Mg2AgAlTe4 in I-42m was studied in vdW-DF-cx, where its elastic constant C33 equals 50.22 GPa, its elastic constant C44 equals 16.27 GPa, its ν_H equals 0.367, its longitudinal sound velocity v_l (polycrystalline) equals 3.611 km s⁻¹, its shear sound speed (polycrystalline) equals 1.655 km s⁻¹ and its θ_D from the mean sound velocity equals 174.5 K.
Within PBEsol, KO in Cmce is found to have a directional harmonic mean hole mass ⟨1/m_h*⟩⁻¹ of 3.760 m_0.
Within PBEsol, NiCu2Mn2O6 in R3 is found to have a maximum site-projected spin moment of 2.692 Bohr magnetons.
LaCuAg3Si2 in Amm2 ((001)-plane biaxial strain: +3%) was studied in PBEsol, where its DOS near E_F (about ±0.2 eV) equals 0.348 states/eV per atom and its average in-plane stress (tensile positive) equals 3.182 GPa.